reactant complex of the gas-phase ligand exchange AlH(CH3)2 + AlH3 → AlH2(CH3) + AlH2(CH3), singlet state; PW6B95-D3(BJ)//ωB97X-D3(BJ) (remark: not checked against measurements); ΔH(298 K) relative to separated reactants -151.7 kJ/mol
Ru(0001) with one fcc-bound H atom per top-layer Ru atom, Ti atom (in C8H25N4Ti, which has no bond to the surface; bonded to 4 N) of reacted Ti(NMe2)4 (turned into C8H25N4Ti (with H from the slab, with no bond to the surface)), adsorption density 0.99 nm⁻²; r²SCAN ΔSCF on r²SCAN+rVV10 geometries (remark: not checked against measurements; other products may be lower; less sure for a transition metal in a compound); initial-state part of the Ti 2p3/2 shift (relative to Ti bonded to 4 N in gaseous Ti(NMe2)4, after adding the adsorbate-free surface's work function) 2.93 eV
gas-phase reaction TaBr5 + HF → TaFBr4 + HBr; ωB97M(2)//PBE0-D3(BJ) (remark: not checked against measurements; the reactants first form a complex; the barrier from the reactants' complex may be much higher); one-step enthalpic barrier at 298 K, measured from the isolated reactants 3.8 kJ/mol
ionizing collision of an electron with a free CuCl molecule yielding Cu + Cl⁺ + 2e; r²SCAN-D4//ωB97X-D3(BJ) (remark: not checked against measurements); reaction threshold energy from thermochemistry at 0 K 16.79 eV
hydroxylated monoclinic ZrO2(-111), with 4.5 bridging OH per nm², carrying the product of Mo(CO)6 → Mo(CO)5* + CO, H2 adsorbed, 1.33 nm² cell, gas at 10 Pa; transition-state theory on HSE06-D3(BJ)//r²SCAN+rVV10 (remark: not checked against measurements); log10 of the equilibrium site occupancy (fraction of sites) by the intact molecule at 250 °C, neglecting reactions -7.8
HfO$_2$, Hf primary knock-on atom (PKA), monoclinic baddeleyite structure, axes a < b < c, β = 99°, bonded to 7 O, 192-atom cell at 0 K, kicked along [1 0.27 -0.19], 39° from pointing at a bonded neighbour, on a line that passes 0.9 Å from the O atom 4.3 Å ahead, one trajectory after a recoil of 11.9 eV; r2SCAN meta-GGA (remark: not checked against measurements); stored energy E$_{stored}$ of the displacement damage after structural relaxation 2.84 eV
gas-phase reaction SiMe3(NSi2H6) → SiMe3 + NSi2H6, NSi2H6: disilylamido; a collision-limit estimate on PBE0-D3(BJ) (remark: not checked against measurements); maximum possible log10 k∞ at 200 °C, k∞ in s⁻¹ -31.2; maximum possible log10 k∞ at 300 °C, k∞ in s⁻¹ -22.3; maximum possible log10 k∞ at 400 °C, k∞ in s⁻¹ -16.1
AlH(CH$_3$)$_2$Br* + TiBr$_3$* → Al(CH$_3$)$_2$Br* + TiHBr$_3$* step on the (110) surface of Al$_3$Ti with Al termination; rev-vdW-DF2 (remark: this method puts whole depositions too far uphill; the program warned about an electronic state; an adsorbate has partly split); surface reaction energy ΔE, each adsorbate in its own cell -0.24 eV
Ag in place of one Si atom 0.3 Å below the Ni/Si-terminated NiSi(111) surface, axes b < a < c; r²SCAN+rVV10 on rescaled rev-vdW-DF2 geometries (remark: the same calculation in rev-vdW-DF2 missed its lab check on pure metals); substitutional energy of Ag at the Si site (μ_Ag and μ_Si from the pure solids) 1.09 eV; segregation energy relative to the equivalent site 4.9 Å below the surface (negative if this site is favored) -0.93 eV
Si$_3$N$_4$/GaN system (polar GaN orientations), N atom (bonded to 2 Si at 1.73 to 1.75 Å and 1 Ga at 1.94 Å; 3.1 Å from the defect's centre; 1.2 Å into the amorphous Si3N4 from the interface at the Ga face (0001) of GaN) at an N vacancy (charge -1; 1.4 Å into the GaN from the interface at the Ga face (0001) of GaN) in a stack; PBEsol ΔSCF on HSE06 geometries (remark: atoms' shifts narrowly missed their lab check; one small model of the interface); N 1s core-level shift relative to the same atom in the defect-free structure -0.62 eV; initial-state contribution to the N 1s core-level shift relative to the same atom without the defect -0.40 eV; final-state (screening) contribution to the N 1s binding energy shift relative to the same atom in the defect-free structure -0.22 eV
gaseous AlCpMe2, name: (cyclopentadienyl)dimethylaluminium; ωB97X-D3(BJ); shortest Al–C bond length (central atom to ligand) 1.963 Å; maximum Al–C distance (central atom to ligand) 2.338 Å; carbon–aluminum–carbon angle 111 deg; lowest value of ∠C–Al–Cp 123 deg; C-Al-Cp angle (max.) 126 deg
4H-SiC(0001), with one H on each top Si atom, after adsorbing 6.1 HCl per nm², reaction HCl(g) → HCl(surface, split or whole), in-plane supercell area: 0.98 nm2; RPBE//r²SCAN+rVV10 (remark: r2SCAN+rVV10 missed its lab check on metals; a rebuilt layer, which a real surface needn't reach; on the hexagonally stacked one of this polytype's two terraces); mean energy of reaction for building up this coverage from zero -0.21 eV; mean ΔE$_{rxn}$ from 4.1 nm⁻² up to this coverage -0.28 eV